Computed values

When an O dangling bond (backed by one Si) near the interface of SiO2 on Si(001) (3.8 Å into the amorphous SiO2 from interface 1, total charge 0, reaction: O-H → bare O + H on a nearby anion) is calculated with DFT-r2SCAN (remark: one path at one site in one model; not checked against measurements), the energy of reaction (final minus initial state) is 2.28 eV.